We ran EAM (force field) on B2 nickel monoaluminide (space group Pm-3m, #221) (sheared by +4.5% between the [110] and [001] axes) and found that its energy relative to the unstrained cell is 8.749 meV/atom and its shear stress is 5.486 GPa. When Ruddlesden-Popper Sr3Fe2O6 (space group I4/mmm) (+3% shear strain between [001] and [110]) is calculated with PET-OMat-S (machine-learned potential) (remark: not the ground state; without LO-TO splitting), the highest zone-center phonon frequency is 626 cm-1. When KLiSnS2 (space group C2/m) is calculated with DFT (r2SCAN), the mean distance from K to its 8 nearest neighbours is 3.375 Å. We ran DFT-PBEsol on Ti2Ru3 (space group I4/mmm, #139) and found that its volume is 14 Å³/atom. When ordered Ga0.5Al0.5P0.5As0.5 (space group R3m, #160) is calculated with DFT-PBEsol, the formation energy is -0.4 eV/atom. When Al5P4Sb (space group R3m) (+1% biaxial strain in the (0001) plane) is calculated with DFT-PBEsol, the volume is 22 Å³/atom. When Ba2ZnF6 (space group P-3m1, #164) is calculated with r²SCAN+D3(BJ)-ATM, the volume is 14 Å³/atom. When cubic boron arsenide (space group F-43m, #216) (-2% uniaxial strain parallel to [001]) is calculated with hybrid DFT (HSE06), the calculated band gap is 1.5 eV. When unstrained BAs (F-43m) is measured, the band gap is 1.8 eV (approximate value). When Hg3ZnSe4 (space group I-42m) is calculated with MS-B86bl, the calculated band gap is 0.0 eV. When Mn3Cu (space group Pm-3m) (on the lattice of Mn3Pt) is calculated with PBEsol+DMFT, the calculated band gap is 0.0 eV. When Ba3TiS4O (space group R3m, #160) is calculated with MACE-MPA-0 (machine-learned potential), the volume is 30 Å³/atom. When Zr2TiAu (space group P4/mmm, #123) ((100) in-plane biaxial strain of +1.6%, no out-of-plane cell relaxation) is calculated with DFT (r2SCAN), the density of states within about 0.2 eV of the Fermi level is 0.874 states/eV per atom, the mean Fermi velocity is 2.494 10⁵ m/s, the energy relative to the unstrained cell is 8.354 meV/atom and the mean in-plane stress, positive in tension is 4.127 GPa. We ran hybrid DFT (HSE06) on Cu4As (space group I4/m, #87) (-1.2% uniaxial strain parallel to [110]) and found that its density of states within about 0.2 eV of the Fermi level is 0.242 states/eV per atom, its energy relative to the unstrained cell is 0.427 meV/atom and its uniaxial stress, positive in tension is -0.666 GPa. We ran r²SCAN+rVV10 on MnNi5 (space group Cmmm, #65) (sheared by +2.25% between the [100] and [010] axes) and found that its net magnetic moment is 1.2 μB/atom. We ran hybrid DFT (HSE06) on AgAu2TeSe3I (space group Cm, #8) (+1.5% uniaxial strain parallel to [001]) and found that its calculated smallest direct gap is 1.503 eV. When Na3AgBr3I (space group Pm-3m) is calculated with PBE0 (remark: doubtful: the cell and its end members may not have kept one structure), the energy of mixing from Na4Br3I and Ag4Br3I in the Pm-3m structure is 21.39 meV/atom.